Computed values

ordered Hf0.5Zr0.5O2 (Cmmm), Si at an interstitial site (Si_i) by DD-RSH-CAM (remark: a lower state may be missing; a further charge may be stable; this method missed its lab check) → max. stable charge state q 4 e, lowest stable defect charge state -4 e
4H-SiC (P63mc), La on Si's site, on the 2a site with 4 C neighbours at a mean 1.88 Å by r²SCAN with HSE06 band edges (remark: a further charge may be stable; this method missed its lab check) → max. stable charge state q 2 e, lowest stable defect charge state -1 e
GaN, As dopant on a N site (As_N) by HSE06 → max. stable charge state q 1 e, lowest stable defect charge state 0.00 e
freestanding 2H-MoS2 (monolayer, 4% biaxial tensile strain) with one adsorbed Ti atom by HSE06 (remark: a charge is only barely stable) → upper limit of the stable charge-state range 2 e, lowest thermodynamically stable charge state 0.00 e
beta-Ga2O3 (C2/m), interstitial Mg by r²SCAN with HSE06 band edges (remark: a further charge may be stable; a lower state may be missing) → max. stable charge state q 2 e, lowest stable defect charge state 0.00 e
ordered Ge0.25Si0.75 (P-4m2), Al at an interstitial site (Al_i), alloy with an ordered atomic arrangement by r²SCAN with HSE06 band edges (remark: a further charge may be stable; a lower state may be missing; this method missed its lab check) → max. stable charge state q 1 e, lowest stable defect charge state 0.00 e
ferroelectric LiNbO3, Cl dopant on an O site (Cl_O) by r²SCAN with HSE06 band edges (remark: a further charge may be stable; this method missed its lab check) → max. stable charge state q 1 e, lowest stable defect charge state 0.00 e
tetragonal ZrO2, Ir dopant on a Zr site (Ir_Zr) by HSE06 (remark: a further charge may be stable) → max. stable charge state q 7 e, lowest stable defect charge state -3 e
tetragonal BaTiO3 (P4mm), Ru at an interstitial site (Ru_i) by HSE06 (remark: the perfect host is probably unstable at 0 K; a further charge may be stable; a lower state may be missing; this method missed its lab check) → max. stable charge state q 4 e, lowest stable defect charge state 0.00 e
2H-WSe2 (P6_3/mmc), Co dopant on a W site (Co_W) by DD-RSH-CAM (remark: this method missed its lab check) → max. stable charge state q 0.00 e, lowest stable defect charge state -2 e
2H-WS2 (P63/mmc), interstitial Al by HSE06 (remark: a lower state may be missing; a further charge may be stable; a charge may not be stable; this method missed its lab check) → max. stable charge state q 3 e
rutile TiO2 (P42/mnm), Br on O's site by HSE06 (remark: a further charge may be stable; this method missed its lab check) → max. stable charge state q 1 e, lowest stable defect charge state 0.00 e
ferroelectric LiTaO3 (R3c), Si dopant on an O site (Si_O) by HSE06 (remark: a further charge may be stable) → max. stable charge state q 6 e, lowest stable defect charge state -2 e
sinoite (Si2ON2), As at an interstitial site (As_i) by DD-RSH-CAM (remark: a lower state may be missing; a further charge may be stable; this method missed its lab check) → max. stable charge state q 3 e, lowest stable defect charge state -3 e
CaF2 (Fm-3m), O on F's site by HSE06 (remark: the carriers may be the host's own; a charge may not be stable; not checked against measurements) → max. stable charge state q 2 e
ordered Sc0.125Al0.875N (Cm), S dopant on a N site (S_N), ordered alloy, Wyckoff position 2a, coordinated by 4 Al at an average distance of 1.94 Å by DD-RSH-CAM (remark: a lower state may be missing; a further charge may be stable; this method missed its lab check) → max. stable charge state q 1 e, lowest stable defect charge state 0.00 e
cubic BAs (F-43m), Se dopant on an As site (Se_As) by r²SCAN with HSE06 band edges (remark: a further charge may be stable; this method missed its lab check) → max. stable charge state q 1 e, lowest stable defect charge state 0.00 e
Cu2O (Pn-3m), As dopant on a Cu site (As_Cu) by HSE06 → max. stable charge state q 1 e
cubic SrTiO3 (Pm-3m), In on Sr's site by HSE06 (remark: this method missed its lab check) → max. stable charge state q 1 e, lowest stable defect charge state -1 e
rutile SnO2 (P42/mnm), Co on Sn's site by DD-RSH-CAM (remark: the carriers may be the host's own; a charge may not be stable; a further charge may be stable; this method missed its lab check) → max. stable charge state q 3 e
AlAs, B at an interstitial site (B_i) by r²SCAN with HSE06 band edges (remark: a lower state may be missing; the guest may have taken a host atom's site) → max. stable charge state q 3 e
cubic AlP, Sn dopant on a P site (Sn_P) by r²SCAN with HSE06 band edges (remark: a charge may not be stable; this method missed its lab check) → max. stable charge state q 2 e
zinc-blende BP (F-43m), Na dopant on a B site (Na_B) by DD-RSH-CAM (remark: a charge may not be stable) → max. stable charge state q 2 e, lowest stable defect charge state -2 e
2H-MoSe2 (P6_3/mmc), As at an interstitial site (As_i) by r²SCAN+rVV10 with HSE06 band edges (remark: a lower state may be missing; a charge may not be stable; a further charge may be stable) → max. stable charge state q 3 e
hexagonal CdS, Mo at an interstitial site (Mo_i) by r²SCAN+rVV10 with HSE06 band edges (remark: a lower state may be missing; a further charge may be stable) → max. stable charge state q 3 e, lowest stable defect charge state 0.00 e
monoclinic HfO2 (P21/c), interstitial Mg by HSE06 (remark: the carriers may be the host's own; a lower state may be missing; a further charge may be stable; this method missed its lab check) → max. stable charge state q 2 e, lowest stable defect charge state 0.00 e
orthorhombic Sb2Se3 (Pnma), Y dopant on a Sb site (Y_Sb), 4c site, 6-fold coordinated by selenium, average site–Se distance 2.95 Å by r²SCAN+rVV10 with HSE06 band edges (remark: a charge may not be stable) → max. stable charge state q 2 e
Si, substitutional F (F_Si) by DD-RSH-CAM → max. stable charge state q 1 e, lowest stable defect charge state -1 e
trigonal YOF, As dopant on an Y site (As_Y) by DD-RSH-CAM → max. stable charge state q 2 e, lowest stable defect charge state -2 e
c-BN, H dopant on a N site (H_N) by HSE06 → max. stable charge state q 2 e, lowest stable defect charge state -2 e
bixbyite Y2O3, Si at an interstitial site (Si_i) by DD-RSH-CAM (remark: a lower state may be missing; a further charge may be stable; this method missed its lab check) → max. stable charge state q 4 e, lowest stable defect charge state -2 e
alpha-quartz GeO2 (P3121), Zr on Ge's site by r²SCAN with HSE06 band edges → max. stable charge state q 2 e, lowest stable defect charge state 0.00 e